Simulation summary

According to HSE06, Cu8Ni2RhRu in I4/mmm, No. 139 has a DOS within ~0.4 eV of EF of 0.363 states/eV per atom and a largest local magnetic moment (spin contribution) of 1.999 μ_B. At the rev-vdW-DF2 level, Ta3WSeTe7 in R3m shows a DOS within ~0.4 eV of EF of 0.598 states/eV per atom. According to r2SCAN, C7Si5 in Pm, No. 6 has a DOS within ~0.4 eV of EF of 0.145 states/eV per atom. According to LDA, MnO4 in P2/m, No. 10 (alternating spin-up and spin-down (001) planes) has a DOS within ~0.4 eV of EF of 0.678 states/eV per atom and a largest local magnetic moment (spin contribution) of 0.800 μ_B. According to SCAN, GePt6Si2 in Fmmm, No. 69 has a DOS within ~0.4 eV of EF of 0.260 states/eV per atom. According to HSE06, Ta2Ag9Ni in P4/mmm (on the lattice of Ta2Pt9Ni) has a DOS within ~0.4 eV of EF of 0.434 states/eV per atom and a spin polarization ratio near the Fermi energy of -9.67 %. At the AM05 level, InNi2 in Pnma, No. 62 shows a DOS within ~0.4 eV of EF of 0.808 states/eV per atom. According to r2SCAN, VGa4 in Im-3m (on the lattice of MnGa4) has a DOS within ~0.4 eV of EF of 0.580 states/eV per atom, a spin polarization ratio near the Fermi energy of -12.91 % and a largest local magnetic moment (spin contribution) of 0.599 μ_B.